{"compound": "CsCl-type ruthenium aluminide", "system": "(110)-oriented surface, 6.3 Å film", "method": "DFT (PBEsol)", "surface energy σ [J m-2]": 2.50}
{"compound": "SnZnSe2", "space_group": "R3m", "method": "PBE+D3(BJ)", "electron effective mass m* [m₀]": 0.34}
{"compound": "NaCrSe2", "space_group": "R-3m", "system": "(11-20)-oriented surface, 7.4 Å film", "method": "DFT (PBEsol)", "surface energy σ [J m-2]": 0.74}
{"compound": "In2GaAlO6", "space_group": "R3", "method": "DFT (PBEsol)", "transverse acoustic velocity v_T in polycrystalline form [km s⁻¹]": 3.626, "Debye temperature Θ_D from the average sound velocity [K]": 547.9}